Simulation summary

According to WC, ordered Zn0.5Cd0.5In2O4 (F-43m) has a mixing energy relative to CdIn2O4 and ZnIn2O4 in the Fd-3m structure of 10.36 meV atom⁻¹.